Calculated properties

Q: What does DFT-r2SCAN give for an O atom (bonded to 2 Ga and 1 Zn; to 1 In and 2 Ga without the defect; 2.56 Å from the defect) at an O vacancy holding two H (charge 0; as two H on metals; the missing O was bonded to 2 In and 1 Ga; nearest metals In at 2.0 Å, Ga at 2.0 Å, In at 2.9 Å, Ga at 3.6 Å and Ga at 3.9 Å) in amorphous InGaZnO4 (remark: such values missed their lab check; a learned potential made the glass; includes a lasting rearrangement of the glass)?
A: The ¹⁷O QCC (C_Q) is 5.53 MHz and the electric-field-gradient (EFG) asymmetry η is 0.70.